First-principles data

amorphous oxide with a metal composition of In:Ga:Zn = 1:1:2, In atom (bonded to 6 O; 3.44 Å from the defect) at interstitial H (charge +1; as a hydroxyl; nearest metals Zn at 2.3 Å, Zn at 2.5 Å, Ga at 2.5 Å, In at 2.9 Å and Ga at 3.0 Å) by DFT-r2SCAN (remark: not checked against measurements; a learned potential made the glass; without the cell's charged background, about 0.2 eV higher per unit of positive charge; with the core hole its sign may differ) → initial-state contribution to the In 1s binding energy shift from the average over In atoms in the defect-free film 0.02 eV, initial-state chemical shift of the In 1s XPS binding energy from the same atom's defect-free value 0.03 eV
EtCOOH adsorbed on α-quartz SiO2(0001) with 9.7 geminal silanols per nm², coverage 0.70 per nm², intact by rev-vdW-DF2//r2SCAN+rVV10 (remark: the same calculation in r2SCAN+rVV10 missed its lab check) → adsorption energy, negative when adsorption is favourable -0.67 eV